First-principles data

formula & system & method & remark & result \\
\hline
gas-phase dissociative electron attachment e⁻ + 1,3-C4H6 → CH2CHCCH2 + H⁻ & parent molecule: 1,3-butadiene & B2GP-PLYP-D3(BJ)//ωB97X-D3(BJ) & not checked against measurements & thermochemical reaction threshold ΔE(0 K) 3.71 eV \\
anatase TiO₂(001) surface hydroxylated with 4.7 singly coordinated (terminal) OH per nm² & reaction O-H* + HfCl4 → O-HfCl3* + HCl (first ligand exchange), in-plane supercell area 1.28 nm² & transition-state theory on RPBE//r²SCAN+rVV10 & r2SCAN+rVV10 missed its lab check on barriers; a lower path may exist & lg(r/s⁻¹) per free surface site, gas → TS, 1 Torr, 300 °C -7.0; lg(r/s⁻¹) per free surface site, gas → TS, 1 Torr, 400 °C -6.0 \\